DFT results

We ran M06-SX on trigonal Eu2H3Cl (space group P-3m1) and found that its magnetic moment is 2.33 μ_B/atom.